Computed values

r2SCAN+rVV10 predicts that Br<sub>3</sub>Cl (space group Pmmn) has a calculated density of 3.88 g/cm³, an E<sub>compound</sub> − E<sub>competing</sub> phases of -5 meV/atom and a cohesive energy E<sub>c</sub> of 1.51 eV per atom.
r²SCAN predicts that Mg2Tl (space group P-62m) has a calculated density of 6.08 g/cm³, an E<sub>compound</sub> − E<sub>competing</sub> phases of -5 meV/atom, a cohesive energy E<sub>c</sub> of 1.90 eV per atom and a density of states at the Fermi level of 0.34 per eV per atom. Experiment gives Mg2Tl (Fe2P type, P-62m) a density of 6.05 g/cm³ (powder, X-ray density).